single hydrogen atom at an oxygen vacancy site in amorphous In-Ga-Zn oxide, cation ratio In:Ga:Zn = 1:4:1, 24 sampled electron trap sites, EF at the CBM by r2SCAN (remark: a learned potential made the glass; not checked against measurements) -> percentage of sites with q = +1 as the lowest-energy charge state 100 %
one hydrogen atom at an oxygen vacancy site in amorphous InGaZnO4 with a low density of 5.53 g/cm³, 22 sampled electron trap sites, EF at the CBM by HSE06 (relaxed in HSE06) (remark: a learned potential made the glass; not checked against measurements) -> percentage of sites with q = +1 as the lowest-energy charge state 95 %, percentage of sites with q = -1 as the lowest-energy charge state 5 %